Computed values

Co2HfSb2Zr (Pm); DFT (r2SCAN); ratio of bulk to shear moduli (K/G): 1.68; compressional wave velocity: 5.31 km/s; transverse sound velocity: 3.06 km/s; mean sound velocity v_m: 3.40 km/s; θ_Debye: 383 K; κ_ph,min: 0.91 W/(m·K)
Al2Au2Sn (P6_3/mmc); DFT (r2SCAN) (remark: metallic, and in good metals electrons carry most of the heat); ratio of bulk to shear moduli (K/G): 2.86; compressional wave velocity: 4.01 km/s; transverse sound velocity: 1.96 km/s; mean sound velocity v_m: 2.20 km/s; θ_Debye: 242 K; κ_ph,min: 0.60 W/(m·K)
LaCrTe3 (Pnma); r2SCAN+rVV10; ratio of bulk to shear moduli (K/G): 1.79; compressional wave velocity: 3.94 km/s; transverse sound velocity: 2.23 km/s; mean sound velocity v_m: 2.48 km/s; θ_Debye: 244 K; κ_ph,min: 0.51 W/(m·K)
InPd3Ti2 (P-3m1); DFT (r2SCAN) (remark: metallic, and in good metals electrons carry most of the heat); ratio of bulk to shear moduli (K/G): 4.49; compressional wave velocity: 4.68 km/s; transverse sound velocity: 1.94 km/s; mean sound velocity v_m: 2.20 km/s; θ_Debye: 258 K; κ_ph,min: 0.74 W/(m·K)
As2SiTi3Zr3 (P-62m); DFT (r2SCAN) (remark: metallic, and in good metals electrons carry most of the heat); ratio of bulk to shear moduli (K/G): 1.62; compressional wave velocity: 6.54 km/s; transverse sound velocity: 3.81 km/s; mean sound velocity v_m: 4.22 km/s; θ_Debye: 483 K; κ_ph,min: 1.2 W/(m·K)
Al2Pd5Ta (I4/mmm); DFT (r2SCAN) (remark: metallic, and in good metals electrons carry most of the heat); ratio of bulk to shear moduli (K/G): 2.65; compressional wave velocity: 5.23 km/s; transverse sound velocity: 2.62 km/s; mean sound velocity v_m: 2.94 km/s; θ_Debye: 358 K; κ_ph,min: 0.97 W/(m·K)
Hg2BeTe3 (Cmc21); r2SCAN+rVV10; ratio of bulk to shear moduli (K/G): 2.45; compressional wave velocity: 3.18 km/s; transverse sound velocity: 1.64 km/s; mean sound velocity v_m: 1.83 km/s; θ_Debye: 176 K; κ_ph,min: 0.37 W/(m·K)
FeH6N2O4P (P2_1/c); r2SCAN+U; ratio of bulk to shear moduli (K/G): 2.21; compressional wave velocity: 6.07 km/s; transverse sound velocity: 3.22 km/s; mean sound velocity v_m: 3.60 km/s; θ_Debye: 520 K; κ_ph,min: 1.6 W/(m·K)
CuAu-ordered Ga2AsP (P-4m2); DFT (r2SCAN); ratio of bulk to shear moduli (K/G): 1.52; compressional wave velocity: 5.62 km/s; transverse sound velocity: 3.33 km/s; mean sound velocity v_m: 3.69 km/s; θ_Debye: 395 K; κ_ph,min: 0.89 W/(m·K)
AlCo3 (Cmcm); DFT (r2SCAN) (remark: metallic, and in good metals electrons carry most of the heat); ratio of bulk to shear moduli (K/G): 1.70; compressional wave velocity: 6.54 km/s; transverse sound velocity: 3.76 km/s; mean sound velocity v_m: 4.17 km/s; θ_Debye: 552 K; κ_ph,min: 1.5 W/(m·K)
AlGaTa4 (P4/mcc); DFT (r2SCAN) (remark: metallic, and in good metals electrons carry most of the heat); ratio of bulk to shear moduli (K/G): 1.59; compressional wave velocity: 5.19 km/s; transverse sound velocity: 3.04 km/s; mean sound velocity v_m: 3.37 km/s; θ_Debye: 391 K; κ_ph,min: 0.95 W/(m·K)
LaPdRhSn2 (P4/nmm); DFT (r2SCAN) (remark: metallic, and in good metals electrons carry most of the heat); ratio of bulk to shear moduli (K/G): 2.94; compressional wave velocity: 4.26 km/s; transverse sound velocity: 2.06 km/s; mean sound velocity v_m: 2.32 km/s; θ_Debye: 245 K; κ_ph,min: 0.59 W/(m·K)
Al3PdRu2 (P4/mmm); DFT (r2SCAN) (remark: metallic, and in good metals electrons carry most of the heat); ratio of bulk to shear moduli (K/G): 1.82; compressional wave velocity: 6.60 km/s; transverse sound velocity: 3.71 km/s; mean sound velocity v_m: 4.13 km/s; θ_Debye: 516 K; κ_ph,min: 1.4 W/(m·K)
Ni8RhTe8 (Fm-3m); DFT (r2SCAN) (remark: metallic, and in good metals electrons carry most of the heat); ratio of bulk to shear moduli (K/G): 2.56; compressional wave velocity: 4.24 km/s; transverse sound velocity: 2.15 km/s; mean sound velocity v_m: 2.41 km/s; θ_Debye: 262 K; κ_ph,min: 0.63 W/(m·K)
GeLaRh (P2_1/c); DFT (r2SCAN) (remark: metallic, and in good metals electrons carry most of the heat); ratio of bulk to shear moduli (K/G): 3.32; compressional wave velocity: 3.75 km/s; transverse sound velocity: 1.74 km/s; mean sound velocity v_m: 1.96 km/s; θ_Debye: 209 K; κ_ph,min: 0.51 W/(m·K)
LaGa (Pm-3m); DFT (r2SCAN) (remark: metallic, and in good metals electrons carry most of the heat); ratio of bulk to shear moduli (K/G): 1.84; compressional wave velocity: 3.89 km/s; transverse sound velocity: 2.18 km/s; mean sound velocity v_m: 2.43 km/s; θ_Debye: 241 K; κ_ph,min: 0.51 W/(m·K)
Ba2Cl7Eu (P2_1/c); r2SCAN+rVV10; ratio of bulk to shear moduli (K/G): 2.31; compressional wave velocity: 3.66 km/s; transverse sound velocity: 1.92 km/s; mean sound velocity v_m: 2.15 km/s; θ_Debye: 211 K; κ_ph,min: 0.45 W/(m·K)
Ca5Al2Si2N8 (Pbcn); DFT (r2SCAN); ratio of bulk to shear moduli (K/G): 1.67; compressional wave velocity: 8.78 km/s; transverse sound velocity: 5.06 km/s; mean sound velocity v_m: 5.62 km/s; θ_Debye: 714 K; κ_ph,min: 1.9 W/(m·K)
BiO6Sr2Ta (C2/m); DFT (r2SCAN); ratio of bulk to shear moduli (K/G): 2.60; compressional wave velocity: 5.32 km/s; transverse sound velocity: 2.68 km/s; mean sound velocity v_m: 3.01 km/s; θ_Debye: 365 K; κ_ph,min: 0.99 W/(m·K)
Ag2AuMg3 (P-3m1); DFT (r2SCAN) (remark: metallic, and in good metals electrons carry most of the heat); ratio of bulk to shear moduli (K/G): 2.42; compressional wave velocity: 4.00 km/s; transverse sound velocity: 2.06 km/s; mean sound velocity v_m: 2.31 km/s; θ_Debye: 263 K; κ_ph,min: 0.66 W/(m·K)
Bi3S4 (C2/m); r2SCAN+rVV10 (remark: metallic, and in good metals electrons carry most of the heat); ratio of bulk to shear moduli (K/G): 5.59; compressional wave velocity: 2.96 km/s; transverse sound velocity: 1.12 km/s; mean sound velocity v_m: 1.28 km/s; θ_Debye: 126 K; κ_ph,min: 0.32 W/(m·K)
CuGaSc4Zn2 (R-3m); DFT (r2SCAN) (remark: metallic, and in good metals electrons carry most of the heat); ratio of bulk to shear moduli (K/G): 1.77; compressional wave velocity: 5.46 km/s; transverse sound velocity: 3.10 km/s; mean sound velocity v_m: 3.45 km/s; θ_Debye: 390 K; κ_ph,min: 0.94 W/(m·K)
AgC3N5O5 (P2_1/c); DFT (r2SCAN); ratio of bulk to shear moduli (K/G): 1.84; compressional wave velocity: 2.79 km/s; transverse sound velocity: 1.56 km/s; mean sound velocity v_m: 1.74 km/s; θ_Debye: 222 K; κ_ph,min: 0.60 W/(m·K)
CaSnSb (P4/nmm); r2SCAN+rVV10 (remark: metallic, and in good metals electrons carry most of the heat); ratio of bulk to shear moduli (K/G): 1.82; compressional wave velocity: 3.62 km/s; transverse sound velocity: 2.04 km/s; mean sound velocity v_m: 2.27 km/s; θ_Debye: 216 K; κ_ph,min: 0.44 W/(m·K)